Computed values

Mg3ZnO4 (Cm), Mg 2p core level, reference: magnesium, in space group 194 by DFT-r2SCAN → binding energy from the valence band top 47.59 eV, binding energy shift -1.91 eV, initial state part of the shift -4.27 eV, screening part of the shift 2.36 eV
Ag2GaAlO4 (I-4) by DFT-r2SCAN → largest shear thickness coupling k2 11.9 %, largest clamped film e31f 0.63 C/m², largest harvesting figure 4.3 GPa
Rb2CuCr4O14·2H2O (P-1) by DFT-r2SCAN (remark: without LO-TO splitting) → top optical phonon 3431 cm-1
Ba2GeO4 (P21/m) by DFT-r2SCAN → rms displacement along one axis at 298 K (Ba) 0.122 Å, rms displacement along one axis at 298 K (Ge) 0.099 Å, rms displacement along one axis at 298 K (O) 0.137 Å
Be2GeSiAs4 (I-4) by DFT-r2SCAN → isochoric specific heat at 298 K 0.398 J/(g K)
ZnInGeAs3 (Cm) by r²SCAN+rVV10 → calculated band gap 0.00 eV
LiBiF6 (R-3) by DFT-r2SCAN → electronic permittivity 2.33, ionic permittivity 3.43, refractive index 1.53, birefringence 0.000, reflectance below the gap 0.043, electronic polarisability 7.74 Å³ per formula unit
ZnGaAsS (R3m), T/K = 300 by DFT-r2SCAN → lattice thermal conductivity within one 100 nm grain (a) 8.4 W/(m K), lattice thermal conductivity within one 100 nm grain (b) 8.4 W/(m K), lattice thermal conductivity within one 100 nm grain (c) 7.6 W/(m K)